Relaxed structures from a DFT study of a free-standing (001) film of 6 cation layers cut from polar orthorhombic (Pca21) ZrO2; polar axis c, 1×2 cell, with 2 × (OH⁻ added on the positive face and H⁺ added on the negative face), doped with 2 Nd for Zr and 1 O vacancy per 53 Å² cell

They can include metastable forms, forms that only their symmetry keeps from distorting, and reference structures, such as a clean host or a free molecule. Many lattices were held, and may come from another functional. Learned potentials proposed many of the starting structures, and made any amorphous part.

A film (4 H, 2 Nd, 49 O and 22 Zr atoms), relaxed in r2SCAN+rVV10:
77
Lattice="5.0622 0 0 0 10.5463 0 0 0 30.7" pbc="T T F"
H 1.665 1.907 6.997
O 2.272 1.267 7.398
H 3.57 4.774 7.421
O 2.813 4.15 7.462
O 4.784 5.991 8.094
O 0.683 8.643 8.156
O 0.383 3.203 8.315
O 4.511 0.574 8.725
Zr 3.655 2.439 8.713
Zr 1.282 4.911 8.766
Zr 1.283 10.462 8.789
Zr 4.179 7.72 8.907
O 2.479 6.508 9.769
O 2.881 9.187 9.768
O 2.289 1.3 10.023
O 2.794 3.845 10.017
O 0.503 4.621 10.708
O 4.839 7.218 10.697
O 0.568 9.832 10.745
O 4.648 2.089 10.858
Zr 3.842 0.211 11.137
Zr 3.751 5.354 11.239
Zr 1.622 8.071 11.177
Zr 1.428 2.763 11.338
O 2.468 6.615 12.443
O 2.943 9.242 12.403
O 2.443 1.318 12.515
O 2.839 4 12.541
O 4.819 0.611 13.108
O 4.794 5.852 13.114
O 0.598 8.481 13.112
O 0.567 3.256 13.289
Zr 3.897 7.686 13.738
Zr 1.485 10.294 13.714
Zr 3.86 2.381 13.753
Zr 1.468 5.095 13.827
O 2.492 1.162 15.02
O 2.492 6.46 15.024
O 2.891 9.084 15.024
O 2.908 3.822 15.051
O 4.879 7.102 15.529
O 4.823 1.901 15.645
O 0.488 9.833 15.563
O 0.547 4.523 15.843
Zr 1.553 2.682 16.188
Zr 3.836 0.101 16.343
Zr 1.481 8.044 16.262
Zr 3.839 5.429 16.35
O 2.321 1.372 17.566
O 2.763 3.945 17.628
O 2.468 6.686 17.569
O 2.746 9.316 17.645
O 0.284 8.567 17.895
O 4.734 0.798 18.134
O 4.781 5.969 18.172
Zr 1.465 5.141 18.78
Zr 1.269 10.261 18.839
Zr 3.581 2.348 19.021
Zr 3.805 7.795 19.007
O 0.307 3.431 19.118
O 2.134 1.135 20.114
O 2.134 6.45 20.13
O 2.46 9.008 20.242
O 4.986 9.433 20.224
O 2.641 3.845 20.273
O 4.593 6.893 20.747
O 4.48 1.73 20.878
Zr 1.059 2.797 21.164
Zr 1.135 7.916 21.364
Nd 3.522 10.474 21.713
Nd 3.358 5.401 21.897
O 0.465 4.366 22.152
O 2.119 1.794 22.752
O 2.271 7.21 22.782
O 0.419 9.421 22.805
H 1.896 2.018 23.658
H 0.646 9.162 23.703

A film (4 H, 2 Nd, 49 O and 22 Zr atoms), relaxed in r2SCAN+rVV10:
77
Lattice="5.0622 0 0 0 10.5463 0 0 0 30.8" pbc="T T F"
H 1.468 1.932 6.996
O 2.079 1.29 7.388
H 3.39 4.793 7.414
O 2.632 4.17 7.451
O 4.601 6.011 8.088
O 0.515 8.65 8.17
O 0.203 3.224 8.315
O 4.326 0.585 8.68
Zr 3.473 2.453 8.701
Zr 1.103 4.932 8.756
Zr 1.096 10.484 8.78
Zr 3.994 7.739 8.901
O 2.298 6.527 9.76
O 2.7 9.209 9.769
O 2.11 1.313 10.012
O 2.613 3.865 10.005
O 0.321 4.649 10.703
O 4.652 7.241 10.695
O 0.381 9.862 10.746
O 4.465 2.091 10.826
Zr 3.651 0.228 11.139
Zr 3.566 5.375 11.234
Zr 1.434 8.095 11.168
Zr 1.233 2.783 11.318
O 2.281 6.642 12.424
O 2.751 9.265 12.395
O 2.25 1.342 12.509
O 2.655 4.008 12.522
O 4.612 0.628 13.146
O 4.593 5.892 13.128
O 0.41 8.51 13.126
O 0.347 3.271 13.231
Zr 3.706 7.723 13.728
Zr 1.304 10.332 13.719
Zr 3.64 2.411 13.765
Zr 1.282 5.099 13.789
O 2.269 1.195 15.032
O 2.694 3.851 15.036
O 2.29 6.501 15.011
O 2.705 9.128 14.984
O 4.648 7.202 15.615
O 0.332 9.844 15.621
O 4.601 1.928 15.688
O 0.34 4.58 15.655
Zr 3.661 0.118 16.289
Zr 1.287 2.772 16.27
Zr 3.669 5.428 16.284
Zr 1.32 8.062 16.274
O 2.672 3.998 17.546
O 2.678 9.285 17.518
O 2.264 1.365 17.558
O 2.289 6.644 17.579
O 0.309 8.599 18.111
O 0.324 3.27 18.154
O 4.669 5.899 18.155
O 4.626 0.681 18.323
Zr 3.601 2.493 18.738
Zr 3.678 7.709 18.824
Zr 1.342 10.324 18.849
Zr 1.346 5.065 18.854
O 2.746 9.13 20.025
O 2.351 1.233 20.137
O 2.869 3.864 20.096
O 2.306 6.406 20.204
O 0.381 4.402 20.612
O 4.629 7.187 20.603
O 0.412 9.887 20.733
Zr 3.872 5.419 21.242
Zr 3.716 0.071 21.297
Nd 1.502 2.761 21.694
Nd 1.424 8.076 21.679
O 4.412 1.905 21.838
O 2.531 4.746 22.748
O 2.853 9.651 22.71
H 1.709 5.253 22.948
O 0.134 6.096 22.915
H 4.84 6.011 23.804

A film (4 H, 2 Nd, 49 O and 22 Zr atoms), relaxed in r2SCAN+rVV10:
77
Lattice="5.0622 0 0 0 10.5463 0 0 0 30.9" pbc="T T F"
H 1.639 1.916 6.978
O 2.237 1.282 7.399
H 3.531 4.795 7.422
O 2.774 4.17 7.466
O 4.749 6.019 8.074
O 0.647 8.665 8.239
O 0.352 3.221 8.355
O 4.464 0.589 8.741
Zr 3.61 2.469 8.727
Zr 1.242 4.945 8.771
Zr 1.244 10.507 8.814
Zr 4.112 7.728 8.907
O 2.431 6.534 9.772
O 2.844 9.222 9.783
O 2.254 1.344 10.015
O 2.762 3.887 10.026
O 0.452 4.673 10.71
O 4.78 7.26 10.699
O 0.57 9.926 10.826
O 4.612 2.084 10.872
Zr 3.8 0.228 11.128
Zr 1.552 8.093 11.191
Zr 1.365 2.825 11.334
Zr 3.7 5.39 11.286
O 2.405 6.663 12.434
O 2.909 9.261 12.395
O 2.414 1.346 12.476
O 2.779 4.022 12.55
O 0.504 8.554 13.142
O 0.437 3.284 13.213
O 4.717 5.935 13.172
O 4.706 0.567 13.326
Zr 1.5 10.382 13.608
Zr 3.756 2.417 13.829
Zr 3.806 7.733 13.773
Zr 1.418 5.098 13.85
O 2.154 1.228 15.011
O 2.391 6.547 15.025
O 2.555 9.108 15.012
O 2.773 3.763 15.06
O 4.65 2.012 15.723
O 0.591 4.643 15.666
O 4.742 7.512 15.688
Zr 1.335 2.789 16.286
Zr 1.471 7.932 16.399
Nd 3.692 0.049 16.485
Nd 3.742 5.36 16.554
O 0.662 9.693 17.04
O 2.196 1.414 17.723
O 2.406 3.948 17.815
O 2.07 6.628 17.882
O 2.778 9.096 18.117
O 5.01 3.601 18.165
O 4.626 6.332 18.644
O 4.628 0.893 18.653
Zr 1.233 10.373 18.948
Zr 3.48 2.508 18.959
Zr 1.102 5.056 19.074
Zr 3.392 7.678 19.446
O 4.905 9.161 20.076
O 2.228 1.232 20.284
O 2.488 3.839 20.309
O 2.022 6.425 20.468
O 2.315 9.146 20.764
O 0.028 4.32 21.017
O 4.708 1.665 21.33
O 4.348 6.96 21.376
Zr 3.726 10.524 21.532
Zr 1.379 2.654 21.631
Zr 3.297 5.196 21.686
Zr 0.846 8.068 21.785
O 2.299 0.971 22.83
O 4.87 9.457 22.752
O 2.391 3.889 22.887
O 2.031 6.799 23.02
H 2.525 1.171 23.743
H 1.85 6.524 23.922

A film (4 H, 2 Nd, 49 O and 22 Zr atoms), relaxed in r2SCAN+rVV10:
77
Lattice="5.0622 0 0 0 10.5463 0 0 0 31.1" pbc="T T F"
H 1.461 1.766 7
O 2.053 1.209 7.522
H 3.327 4.8 7.534
O 2.56 4.186 7.573
O 4.632 5.978 8.209
O 0.299 8.771 8.193
O 0.13 3.201 8.511
Zr 3.355 2.487 8.769
Zr 1.075 4.904 8.976
Zr 1.057 10.437 8.981
O 4.318 0.701 9.09
Zr 3.965 7.668 9.053
O 2.643 9.163 9.842
O 2.309 6.479 9.931
O 2.109 1.353 10.17
O 2.697 3.835 10.166
O 4.718 7.183 10.799
O 0.355 4.542 10.902
O 0.395 9.825 10.914
Zr 3.628 0.189 11.207
Zr 1.46 8.054 11.413
Zr 3.63 5.352 11.466
O 4.585 1.895 11.607
Zr 1.329 2.78 11.621
O 2.895 9.222 12.509
O 2.38 6.618 12.612
O 2.349 1.229 12.688
O 2.757 3.971 12.704
O 0.506 8.522 13.233
O 4.718 5.905 13.311
O 0.489 3.262 13.553
Zr 3.815 7.709 13.949
Zr 1.488 10.33 13.905
Zr 3.803 2.324 14.029
O 4.653 0.371 14.126
Zr 1.446 5.099 14.073
O 2.156 1.231 15.231
O 2.823 3.749 15.177
O 2.475 6.542 15.2
O 2.538 9.072 15.208
O 4.825 7.507 15.777
O 0.742 4.731 15.94
O 4.629 2.168 16.047
Zr 1.398 2.791 16.483
Nd 3.812 0.054 16.612
Zr 1.514 7.884 16.636
Nd 3.811 5.313 16.722
O 0.688 9.597 17.284
O 2.267 1.386 17.886
O 2.48 3.921 17.987
O 2.265 6.604 18.068
O 2.871 9.104 18.272
O 0.017 3.664 18.423
O 4.832 6.445 18.719
O 4.74 0.907 18.786
Zr 3.567 2.482 19.116
Zr 1.343 10.375 19.126
Zr 1.216 5.084 19.256
Zr 3.531 7.696 19.596
O 5.01 9.201 20.262
O 2.346 1.249 20.459
O 2.621 3.86 20.481
O 2.158 6.451 20.636
O 2.431 9.165 20.923
O 0.165 4.353 21.24
O 4.835 1.666 21.484
O 4.49 6.966 21.497
Zr 3.842 10.537 21.715
Zr 1.497 2.682 21.802
Zr 3.421 5.21 21.867
Zr 0.971 8.085 21.945
O 4.984 9.453 22.93
O 2.414 0.991 23.005
O 2.521 3.899 23.064
O 2.17 6.824 23.183
H 2.632 1.192 23.92
H 2.014 6.585 24.1

A film (4 H, 2 Nd, 49 O and 22 Zr atoms), relaxed in r2SCAN+rVV10:
77
Lattice="5.0622 0 0 0 10.5463 0 0 0 31.3" pbc="T T F"
H 2.034 1.433 6.99
H 3.401 5.033 7.771
O 2.289 1.257 7.9
O 2.647 4.424 7.865
O 0.064 9.186 8.404
O 0.149 3.504 8.582
O 4.768 6.406 8.712
Zr 3.483 2.703 9.037
Zr 1.13 5.16 9.237
Zr 1.122 0 9.309
Zr 4.115 8.026 9.717
O 4.638 1.183 9.798
O 2.599 9.35 10.176
O 2.373 6.7 10.312
O 2.244 1.479 10.504
O 2.724 3.989 10.452
O 0.338 4.657 11.037
O 0.173 9.603 11.053
O 4.673 7.209 11.545
Zr 3.741 0.475 11.748
Zr 1.344 2.872 11.738
Zr 1.528 8.1 11.82
Zr 3.616 5.344 11.851
O 4.509 2.416 12.151
O 2.776 9.485 12.769
O 2.349 6.579 12.995
O 2.131 1.413 13.057
O 2.211 4.068 13.134
O 4.638 5.261 13.644
O 4.663 0.405 13.743
O 0.894 8.437 13.779
Nd 3.872 7.908 14.279
Zr 1.416 10.397 14.342
Nd 3.829 2.635 14.416
Zr 1.342 5.351 14.64
O 2.322 1.262 15.711
O 2.566 4.038 15.778
O 2.582 6.58 15.751
O 2.724 9.25 15.753
O 0.16 4.215 16.066
O 0.067 6.774 16.077
O 0.283 9.636 16.168
O 4.789 1.751 16.414
Zr 1.436 8.042 16.925
Zr 3.748 0.101 16.951
Zr 1.401 2.715 16.997
Zr 3.769 5.393 16.992
O 2.385 1.303 18.272
O 2.796 3.933 18.272
O 2.397 6.594 18.283
O 2.788 9.222 18.406
O 0.334 8.461 18.617
O 4.79 0.633 18.828
O 0.396 3.273 18.859
O 4.745 5.917 18.885
Zr 3.768 2.322 19.486
Zr 1.4 5.049 19.509
Zr 1.372 10.249 19.522
Zr 3.808 7.704 19.669
O 2.403 1.116 20.801
O 2.733 3.724 20.751
O 2.333 6.325 20.825
O 5.025 9.392 20.824
O 2.511 9.047 21.156
O 0.264 4.293 21.545
O 4.687 6.933 21.52
O 4.843 1.601 21.552
Zr 1.542 2.672 22.056
Zr 3.521 5.184 22.068
Zr 3.847 10.491 22.098
Zr 1.01 8.111 22.248
O 2.363 0.998 23.345
O 2.587 3.901 23.287
O 2.329 6.829 23.375
O 4.973 9.346 23.358
H 2.429 1.126 24.295
H 2.25 6.62 24.31

A film (4 H, 2 Nd, 49 O and 22 Zr atoms), relaxed in r2SCAN+rVV10:
77
Lattice="5.0622 0 0 0 10.5463 0 0 0 30.9" pbc="T T F"
H 1.491 1.881 7.021
O 2.071 1.265 7.489
O 2.565 4.171 7.532
H 3.322 4.794 7.483
O 0.375 8.726 8.128
O 4.55 6.02 8.212
O 0.136 3.225 8.416
Zr 3.403 2.479 8.808
O 4.294 0.639 8.944
Zr 1.049 4.934 8.86
Zr 1.058 10.457 8.871
Zr 3.97 7.758 9.019
O 2.63 9.203 9.833
O 2.251 6.547 9.857
O 2.026 1.335 10.118
O 2.552 3.878 10.085
O 0.279 4.621 10.798
O 4.634 7.239 10.805
O 0.328 9.782 10.788
O 4.347 2.186 11.062
Zr 3.657 0.221 11.216
Zr 3.528 5.388 11.307
Zr 1.426 8.093 11.319
Zr 1.184 2.764 11.421
O 2.269 6.626 12.528
O 2.771 9.26 12.487
O 2.212 1.296 12.591
O 2.579 4.006 12.582
O 4.694 0.634 13.087
O 4.614 5.832 13.139
O 0.441 8.567 13.324
O 0.439 3.145 13.561
Zr 3.617 2.412 13.672
Zr 1.26 5.089 13.943
Zr 3.693 7.68 13.854
Zr 1.35 10.371 13.866
O 2.931 3.828 15.091
O 2.35 6.39 15.058
O 2.855 1.211 15.155
O 2.8 9.145 15.213
O 4.647 7.036 15.514
O 0.426 0.156 15.684
O 0.487 4.603 15.915
Zr 3.719 5.348 16.29
Nd 1.338 2.512 16.445
Nd 1.316 7.927 16.6
Zr 3.742 10.427 16.695
O 4.605 8.886 17.639
O 2.969 3.929 17.76
O 2.703 6.517 17.774
O 2.615 1.254 17.881
O 5.035 1.044 18.144
O 2.308 9.241 18.344
O 0.059 6.422 18.48
O 0.512 3.516 18.718
Zr 1.587 5.229 18.948
Zr 3.857 2.55 19.042
Zr 3.81 7.862 19.243
Zr 1.403 0.176 19.35
O 0.023 9.364 20.212
O 2.727 1.404 20.419
O 2.774 4.002 20.36
O 2.311 6.596 20.374
O 0.217 1.412 20.955
O 2.573 9.341 20.961
O 4.683 7.015 21.166
O 0.184 4.247 21.582
Zr 4.019 0.022 21.726
Zr 1.657 2.869 21.712
Zr 3.55 5.357 21.747
Zr 1.141 8.124 21.756
O 0.107 9.428 22.872
O 2.699 1.231 22.954
O 2.635 4.059 22.969
O 2.361 6.887 23.008
H 2.095 6.498 23.846
H 2.839 1.45 23.879

A film (4 H, 2 Nd, 49 O and 22 Zr atoms), relaxed in r2SCAN+rVV10:
77
Lattice="5.0622 0 0 0 10.5463 0 0 0 30.8" pbc="T T F"
H 1.525 1.738 6.992
H 3.209 4.774 7.068
O 2.512 4.184 7.397
O 2.09 1.215 7.585
O 5.023 3.224 7.567
O 4.727 6.151 7.73
O 0.114 8.97 7.824
Zr 0.852 4.786 8.517
Zr 3.532 2.537 8.623
Zr 1.098 10.308 8.851
Zr 4.163 7.656 8.964
O 4.52 0.853 9.319
O 2.597 9.057 9.684
O 2.575 6.419 9.758
O 2.315 3.77 9.921
O 4.826 3.659 9.996
O 2.12 1.119 10.255
O 0.094 6.315 10.264
O 0.04 9.042 10.484
Zr 3.63 5.01 11.105
Zr 1.515 7.665 11.167
Zr 3.622 10.532 11.234
Zr 1.209 2.68 11.379
O 4.732 1.537 11.943
O 2.875 6.531 12.404
O 2.413 9.174 12.428
O 2.474 3.847 12.472
O 4.957 4.137 12.513
O 2.433 1.277 12.698
O 0.355 7.169 12.781
O 4.786 9.795 13.238
Zr 3.793 2.598 13.675
Zr 3.8 7.974 13.704
Zr 1.377 0.089 13.966
Nd 1.297 5.346 13.978
O 0.6 2.147 14.369
O 3.32 4.23 14.991
O 2.587 6.876 15.121
O 2.732 9.341 15.167
O 3.121 1.402 15.317
O 5.019 7.16 15.332
O 0.546 10.286 15.841
O 0.679 4.87 16.427
Zr 3.816 5.653 16.413
Zr 1.355 8.225 16.371
Nd 1.35 2.627 16.486
Zr 3.754 10.485 16.712
O 4.667 8.669 17.509
O 2.361 6.822 17.618
O 3.007 4.066 17.695
O 2.588 1.338 17.913
O 4.996 1.08 18.051
O 2.31 9.372 18.057
O 4.658 6.196 18.523
Zr 1.383 5.277 18.692
O 0.533 3.428 18.779
Zr 3.785 2.662 19.024
Zr 3.643 7.917 19.141
Zr 1.355 0.259 19.278
O 4.984 9.417 20.049
O 2.589 4.097 20.225
O 2.086 6.662 20.187
O 2.639 1.492 20.383
O 2.468 9.39 20.744
O 0.127 1.419 20.847
O 4.473 7.12 21.08
O 5.023 4.256 21.488
Zr 3.901 0.075 21.615
Zr 1.493 2.955 21.59
Zr 3.37 5.429 21.588
Zr 1.001 8.166 21.578
O 0.011 9.483 22.728
O 2.442 4.16 22.834
O 2.588 1.263 22.855
O 2.189 6.949 22.855
H 1.898 6.526 23.669
H 2.649 1.37 23.808

A film (4 H, 2 Nd, 49 O and 22 Zr atoms), relaxed in r2SCAN+rVV10:
77
Lattice="5.0622 0 0 0 10.5463 0 0 0 30.7" pbc="T T F"
H 1.594 1.977 6.989
O 2.191 1.342 7.41
H 3.479 4.859 7.446
O 2.722 4.233 7.489
O 4.693 6.073 8.089
O 0.579 8.727 8.238
O 0.303 3.283 8.365
Zr 3.563 2.533 8.742
Zr 1.197 0.016 8.818
O 4.418 0.656 8.764
Zr 1.187 5.006 8.791
Zr 4.053 7.786 8.917
O 2.369 6.596 9.789
O 2.784 9.28 9.766
O 2.203 1.403 10.025
O 2.714 3.949 10.049
O 0.402 4.733 10.732
O 4.713 7.32 10.716
O 0.516 9.976 10.829
O 4.571 2.153 10.883
Zr 3.756 0.296 11.131
Zr 1.492 8.148 11.192
Zr 3.649 5.448 11.309
Zr 1.329 2.881 11.351
O 2.837 9.325 12.359
O 2.384 1.417 12.487
O 2.322 6.712 12.455
O 2.737 4.083 12.584
O 0.416 3.34 13.237
O 4.661 5.979 13.189
O 0.426 8.616 13.18
O 4.666 0.634 13.316
Zr 1.472 10.439 13.595
Zr 3.714 7.794 13.792
Zr 3.745 2.477 13.866
Zr 1.345 5.145 13.853
O 2.514 9.209 14.933
O 2.205 1.313 15.018
O 2.367 6.455 15.043
O 2.768 3.895 15.132
O 4.738 2.053 15.675
O 4.444 7.49 15.708
O 0.439 4.705 15.778
Nd 3.722 0.062 16.392
Zr 1.426 2.769 16.365
Zr 3.712 5.488 16.357
Nd 1.343 8.008 16.621
O 0.753 10.226 17.229
O 2.819 4.052 17.692
O 2.615 1.469 17.85
O 2.481 6.509 17.825
O 0.371 3.26 18.149
O 3.015 9.146 18.128
O 4.89 6.231 18.174
Zr 1.332 5.025 18.824
Zr 1.55 10.429 19.1
Zr 3.766 2.649 19.178
Zr 3.693 7.608 19.293
O 0.439 8.647 19.526
O 5.008 0.994 19.938
O 2.368 3.818 20.203
O 2.193 6.354 20.286
O 2.539 1.329 20.411
O 4.865 3.947 20.708
O 2.706 9.148 20.722
O 4.585 6.753 21.124
Zr 1.111 7.961 21.474
Zr 3.302 5.109 21.562
Zr 3.882 0.253 21.724
Zr 1.304 2.53 21.709
O 0.173 9.43 22.379
O 4.731 1.818 22.533
O 2.276 3.896 22.76
O 2.256 6.738 22.82
O 2.214 0.794 22.88
H 1.494 0.157 23.036
H 2.009 6.479 23.711

A film (4 H, 2 Nd, 49 O and 22 Zr atoms), relaxed in r2SCAN+rVV10:
77
Lattice="5.0622 0 0 0 10.5463 0 0 0 31.3" pbc="T T F"
H 1.823 1.592 6.986
H 3.163 5.061 7.825
O 2.114 1.329 7.865
O 2.416 4.461 8.003
O 5.043 9.217 8.152
O 4.784 6.352 8.363
O 4.993 3.565 8.642
Zr 3.292 2.723 9.079
Zr 1.007 10.514 9.171
Zr 0.906 5.131 9.416
Zr 4.102 7.901 9.404
O 4.524 1.141 9.705
O 2.512 9.286 10.041
O 2.499 6.636 10.285
O 2.155 1.389 10.523
O 2.539 3.927 10.536
O 0.013 9.327 10.74
O 5.045 6.76 10.891
O 0.115 4.185 11.239
Zr 3.656 0.237 11.49
Zr 1.473 8.107 11.663
Zr 3.582 5.417 11.782
Zr 1.382 2.73 12.016
O 0.2 0.996 12.414
O 2.837 9.304 12.743
O 2.312 6.755 12.941
O 2.791 1.427 13.073
O 2.765 3.976 13.068
O 0.346 8.576 13.424
O 4.504 5.954 13.522
O 0.497 3.111 13.898
Zr 3.782 7.747 14.258
Nd 1.307 10.544 14.299
Zr 3.73 2.617 14.491
Nd 1.294 5.261 14.538
O 2.916 9.18 15.61
O 2.557 1.331 15.742
O 2.899 3.909 15.805
O 2.655 6.628 15.754
O 0.008 7.008 15.985
O 4.97 1.727 16.058
O 0.443 9.724 16.343
O 0.471 4.467 16.68
Zr 1.509 8.042 16.905
Zr 3.822 0.112 16.95
Zr 1.48 2.717 17.025
Zr 3.816 5.471 17.067
O 2.479 1.33 18.265
O 2.882 3.957 18.3
O 2.432 6.631 18.283
O 2.861 9.264 18.357
O 4.876 0.713 18.714
O 0.429 8.449 18.669
O 0.506 3.203 19.016
O 4.747 5.966 18.967
Zr 1.426 5.068 19.47
Zr 1.401 10.268 19.472
Zr 3.812 2.371 19.55
Zr 3.848 7.758 19.696
O 2.397 1.141 20.788
O 2.734 3.774 20.767
O 2.318 6.354 20.815
O 5.022 9.474 20.797
O 2.519 9.082 21.13
O 4.818 1.65 21.533
O 0.239 4.34 21.605
O 4.661 7.006 21.559
Zr 1.522 2.731 22.047
Zr 3.502 5.236 22.088
Zr 3.83 10.541 22.091
Zr 1.011 8.169 22.24
O 2.348 1.05 23.333
O 2.561 3.947 23.296
O 4.974 9.406 23.342
O 2.308 6.892 23.381
H 2.419 1.187 24.282
H 2.212 6.682 24.314

A film (4 H, 2 Nd, 49 O and 22 Zr atoms), relaxed in r2SCAN+rVV10:
77
Lattice="5.0622 0 0 0 10.5463 0 0 0 31" pbc="T T F"
H 4.033 5.717 7.017
H 1.324 2.299 7.816
O 2.057 1.629 7.892
O 4.043 6.156 7.871
O 0.088 3.372 8.262
O 1.302 8.753 8.285
O 4.363 0.321 8.637
Nd 3.905 8.279 8.896
Zr 3.746 2.304 9.076
Nd 1.056 5.37 9.054
Zr 1.238 10.523 9.131
O 2.724 3.894 10.125
O 2.513 6.696 10.299
O 2.642 9.354 10.443
O 2.313 1.285 10.451
O 4.989 6.993 10.557
O 0.2 9.672 10.845
O 4.773 1.867 10.892
O 0.315 4.496 11.028
Zr 3.676 5.49 11.517
Zr 1.407 8.068 11.53
Zr 3.688 0.187 11.642
Zr 1.407 2.836 11.575
O 2.754 4.05 12.806
O 2.343 1.415 12.926
O 2.353 6.67 12.852
O 2.752 9.3 12.935
O 4.73 6.007 13.363
O 0.368 8.6 13.42
O 4.725 0.696 13.48
O 0.401 3.322 13.517
Zr 3.73 2.476 14.146
Zr 1.349 5.115 14.097
Zr 3.734 7.745 14.132
Zr 1.363 10.37 14.154
O 2.347 1.223 15.441
O 2.737 3.875 15.396
O 2.356 6.483 15.401
O 2.761 9.129 15.486
O 4.739 7.175 15.939
O 4.699 1.94 16.007
O 0.371 4.593 16.028
O 0.375 9.851 15.982
Zr 3.722 0.153 16.684
Zr 1.359 2.802 16.653
Zr 3.7 5.452 16.684
Zr 1.355 8.043 16.665
O 2.724 4.042 17.946
O 2.348 1.417 17.954
O 2.344 6.7 17.972
O 2.752 9.335 18.119
O 0.318 8.558 18.375
O 4.745 0.753 18.474
O 0.344 3.341 18.556
O 4.661 6.022 18.607
Zr 3.707 2.442 19.185
Zr 1.314 5.14 19.176
Zr 1.311 10.355 19.207
Zr 3.74 7.808 19.37
O 2.654 3.835 20.428
O 2.321 1.227 20.488
O 2.255 6.428 20.493
O 4.946 9.54 20.524
O 2.434 9.162 20.861
O 4.751 1.731 21.225
O 0.18 4.412 21.21
O 4.599 7.065 21.233
Zr 1.455 2.795 21.732
Zr 3.435 5.307 21.743
Zr 3.758 0.073 21.792
Zr 0.921 8.249 21.952
O 2.268 1.131 23.033
O 2.493 4.029 22.963
O 2.234 6.945 23.058
O 4.884 9.481 23.059
H 2.329 1.261 23.983
H 2.127 6.693 23.98

A film (4 H, 2 Nd, 49 O and 22 Zr atoms), relaxed in r2SCAN+rVV10:
77
Lattice="5.0622 0 0 0 10.5463 0 0 0 30.9" pbc="T T F"
H 4.007 5.71 6.988
H 0.777 2.73 7.824
O 2.001 1.612 7.917
O 3.985 6.119 7.857
O 0.044 3.372 8.057
O 1.261 8.744 8.225
O 4.334 0.303 8.575
Nd 3.901 8.302 8.829
Zr 1.223 0.008 9.037
Zr 3.581 2.233 8.966
Nd 1.07 5.431 8.997
O 2.683 3.892 10.023
O 2.509 6.709 10.239
O 2.303 1.285 10.41
O 2.64 9.368 10.374
O 4.988 7.006 10.491
O 4.76 1.87 10.79
O 0.198 9.685 10.798
O 0.28 4.495 10.907
Zr 3.67 5.498 11.447
Zr 1.365 2.842 11.503
Zr 1.403 8.096 11.463
Zr 3.697 0.199 11.577
O 2.731 4.068 12.724
O 2.345 6.686 12.786
O 2.331 1.433 12.865
O 2.749 9.314 12.87
O 4.725 6.021 13.279
O 4.72 0.717 13.416
O 0.376 3.349 13.426
O 0.365 8.616 13.362
Zr 1.344 5.135 14.025
Zr 3.714 2.492 14.074
Zr 3.726 7.76 14.06
Zr 1.36 10.386 14.086
O 2.725 3.892 15.322
O 2.352 6.499 15.332
O 2.34 1.24 15.376
O 2.758 9.146 15.419
O 4.692 1.961 15.934
O 4.737 7.19 15.866
O 0.373 9.871 15.918
O 0.361 4.609 15.95
Zr 3.719 0.172 16.614
Zr 1.351 2.819 16.585
Zr 3.695 5.471 16.612
Zr 1.349 8.062 16.595
O 2.345 1.439 17.886
O 2.718 4.063 17.874
O 2.341 6.721 17.902
O 2.75 9.356 18.05
O 0.316 8.579 18.306
O 4.744 0.776 18.402
O 0.339 3.364 18.484
O 4.658 6.043 18.534
Zr 3.703 2.463 19.114
Zr 1.311 5.164 19.106
Zr 1.308 10.377 19.137
Zr 3.738 7.829 19.299
O 2.321 1.249 20.418
O 2.652 3.858 20.357
O 2.252 6.452 20.424
O 4.945 9.561 20.454
O 2.433 9.184 20.792
O 0.179 4.435 21.139
O 4.751 1.751 21.155
O 4.597 7.086 21.16
Zr 3.758 0.093 21.724
Zr 1.455 2.816 21.662
Zr 3.434 5.329 21.673
Zr 0.921 8.268 21.881
O 2.493 4.051 22.892
O 2.27 1.156 22.964
O 2.236 6.968 22.989
O 4.885 9.499 22.99
H 2.336 1.294 23.912
H 2.132 6.722 23.912

A film (4 H, 2 Nd, 49 O and 22 Zr atoms), relaxed in r2SCAN+rVV10:
77
Lattice="5.0622 0 0 0 10.5463 0 0 0 31" pbc="T T F"
H 1.366 1.658 7.012
H 3.51 5.418 7.814
O 2.731 6.01 7.911
O 1.566 1.692 7.954
O 5.01 4.418 8.224
O 1.388 8.781 8.226
O 4.266 0.058 8.566
Nd 3.869 2.425 8.804
Nd 3.683 8.169 8.8
Zr 1.132 10.45 9.189
Zr 1.245 5.366 9.31
O 2.657 4.014 10.163
O 2.393 1.314 10.349
O 0.038 6.815 10.335
O 2.57 6.723 10.445
O 2.583 9.315 10.458
O 4.924 1.717 10.793
O 0.133 9.502 10.875
O 0.328 4.384 11.022
Zr 3.75 5.441 11.542
Zr 3.689 0.173 11.557
Zr 1.464 2.759 11.555
Zr 1.403 8.025 11.585
O 2.821 3.982 12.814
O 2.383 1.348 12.888
O 2.393 6.599 12.91
O 2.779 9.241 12.922
O 4.814 5.997 13.304
O 4.765 0.651 13.433
O 0.447 3.272 13.52
O 0.406 8.547 13.466
Zr 3.777 2.413 14.133
Zr 1.408 5.052 14.102
Zr 3.752 7.701 14.146
Zr 1.389 10.325 14.141
O 2.387 1.174 15.422
O 2.781 3.822 15.398
O 2.397 6.427 15.426
O 2.794 9.08 15.487
O 4.776 7.12 15.94
O 4.741 1.883 15.994
O 0.407 4.544 16.021
O 0.411 9.807 15.985
Zr 1.396 2.754 16.644
Zr 3.756 0.102 16.679
Zr 3.74 5.401 16.697
Zr 1.386 7.993 16.666
O 2.383 1.371 17.944
O 2.753 3.994 17.949
O 2.378 6.656 17.984
O 2.785 9.288 18.117
O 0.348 8.51 18.375
O 4.778 0.706 18.47
O 0.374 3.296 18.547
O 4.695 5.974 18.612
Zr 3.74 2.393 19.181
Zr 1.347 5.092 19.182
Zr 1.343 10.307 19.203
Zr 3.77 7.76 19.372
O 2.691 3.788 20.428
O 2.355 1.18 20.482
O 2.288 6.38 20.501
O 4.982 9.493 20.523
O 2.469 9.115 20.857
O 4.785 1.684 21.223
O 0.217 4.366 21.206
O 4.633 7.019 21.235
Zr 1.491 2.746 21.73
Zr 3.471 5.26 21.746
Zr 3.794 0.025 21.79
Zr 0.956 8.204 21.952
O 2.301 1.081 23.028
O 2.529 3.98 22.962
O 2.27 6.905 23.061
O 4.919 9.436 23.059
H 2.358 1.21 23.979
H 2.175 6.668 23.988
